{"formula": "BiSbSeTe2", "sg": "R3m", "case": "sheet, 2 layers", "xc": "PBE0@PBE", "calculated energy gap [eV]": 1.14}
{"formula": "LiCuS", "sg": "P6_3/mmc, No. 194", "case": "(11-20) face, 7.8 Å film", "xc": "B3LYP", "calculated energy gap [eV]": 3.86, "expt.": "LiCuS (phase not stated): optical gap = 2.0 eV (indirect transition assumed, sputtered film, optical transmission and reflection)"}
{"formula": "AlNO4", "sg": "P21", "case": "(100) surface, 7.8 Å film", "xc": "DFT-LDA", "calculated energy gap [eV]": 2.14}
{"formula": "ordered In0.375Al0.625As", "sg": "Amm2, No. 38", "xc": "r2SCAN meta-GGA", "calculated energy gap [eV]": 1.71}
{"formula": "corundum-type vanadium sesquioxide", "case": "(0001) face, 9.6 Å film", "xc": "DFT (PBE)", "calculated energy gap [eV]": 0.00, "expt.": "bulk V2O3 (phase not stated): band gap = 0.6 eV (approximate, insulating phase below about 150 K)"}
{"formula": "Sn2BiSb3Te8", "sg": "Cm, No. 8", "case": "2D sheet, 2 layers", "xc": "revPBE", "calculated energy gap [eV]": 0.42}
{"formula": "ordered YSc0.5In0.5N2", "sg": "Cm, No. 8", "xc": "DFT-LDA", "calculated energy gap [eV]": 0.92}
{"formula": "TaMo2", "sg": "Fmmm", "case": "(100) surface, 6.3 Å film", "xc": "DFT (PBEsol)", "calculated energy gap [eV]": 0.00}